1. F6MgRbY (#216): HSE06 calculated E_g^dir 9.35 eV
2. Mg3Sb2 (#164): r²SCAN ρ 4.03 g/cm^3, E_compound − E_competing phases 22 meV atom⁻¹; vs experiment: density 4.088 g/cm³ (α)
3. SrGeO3 (Pm-3m): HSE06 formation energy from the elements -2.27 eV per atom
4. Cu3Be2B2S7 (C2), no spin: PBE bulk elastic modulus 99 GPa
5. F6MnPt (#148): HSE06 calculated bandgap energy 3.03 eV
6. AlO6TaTi (#102): HSE06 formation energy from the elements -3.07 eV per atom
7. Cu2HgS2 (#38): r²SCAN volume 19.1 Å^3/atom
8. AlBaN5Pa2 (#71): r²SCAN modulus of rigidity (G) 95 GPa, Young's modulus (Y) 242 GPa
9. CeCs2I6K (#87): r2SCAN+U formation energy from the elements -1.77 eV per atom
10. Ca2O12Si3Sn2 (#142), compare: mixture: RPBE volume V from the Hammer–Hansen–Nørskov functional (RPBE) 12.66 Å^3/atom, formation energy computed using the RPBE functional -2.304 eV per atom
11. Sr2Pt (Fm-3m): r²SCAN magnetic moment 0.00 μ_B/atom
12. CuN2P (#115): r²SCAN volume 9.6 Å^3/atom
13. BrMn2N (#166): r2SCAN+rVV10 maximum local magnetic moment 3.87 μB, μ_0M_s 0.00 T, energy of the lowest non-ferromagnetic order relative to the ferromagnetic state -404.9 meV per magnetic atom
14. B2Ni4Sc3Si2 (#71): PBE modulus of rigidity (G) 83 GPa, Young's modulus (Y) 212 GPa
15. CsLiRe2O8 (P-3m1): r²SCAN ρ 4.63 g/cm^3, E_coh 5.35 eV per atom
16. Li2FeAlO4 (C2221): r2SCAN+U volume 11.0 Å^3/atom
17. Ba(OH)2·H2O (#6): r2SCAN+rVV10 bulk modulus B 45 GPa, modulus of rigidity (G) 16 GPa, Young's modulus (Y) 42 GPa
18. CuF7MnSr (#15): r²SCAN current spin polarization P (maximized over direction) 0.0 %, maximal altermagnetic spin-splitting energy 0.00 eV, mean altermagnetic spin-splitting energy ⟨ΔE⟩ 0.000 eV, altermagnetic (AM) stabilisation energy ΔE = min(E_non-AM) − min(E_AM) -9.8 meV per magnetic atom
19. Al2BeO4 (#227): PBE0 magnetic moment 0.00 μ_B/atom
20. GaLiN4Si2 (#36): HSE06 magnetic moment 0.00 μ_B/atom
21. Be3Ni (#123): r²SCAN volume 8.4 Å^3/atom
22. sodalite-type Al6Ca4O13: r²SCAN ρ 2.59 g/cm^3, E_compound − E_competing phases 38 meV atom⁻¹, E_coh 6.19 eV per atom; vs experiment: density 2.5 g/cm³ (sodalite type, single crystal, directly measured density)
23. Na(ClO4)He4 (F-43m): r²SCAN r2SCAN electronic dielectric constant 1.61
24. Ba4CuO5 (#71): r²SCAN ρ 6.14 g/cm^3, E_compound − E_competing phases 2 meV atom⁻¹, E_coh 5.04 eV per atom
25. tetragonal I6Rb2Sn: PBE calculated E_g^dir 0.67 eV
26. Y3FeAl3Ge2 (P-62m): r²SCAN formation energy from the elements -0.71 eV per atom
27. lacunar spinel GaNb4Se8: PBE formation energy from the elements -0.82 eV per atom
28. Yb3O4Br (Cmcm): the free ion's multiplets effective paramagnetic moment μ_eff of the isolated f-electron ion at 300 K 4.5 μB
29. Ag3NiO5Sb (#12): r²SCAN (remark: the magnetic order is undecided) magnetic moment 0.20 μ_B/atom
30. Br5Cs2Pd (#123): HSEsol calculated bandgap energy 1.43 eV
31. LuIrGa (Pnma), no spin: r²SCAN formation energy from the elements -0.96 eV per atom
32. BaLa2O4 (#227): r²SCAN modulus of rigidity (G) 28 GPa, Young's modulus (Y) 76 GPa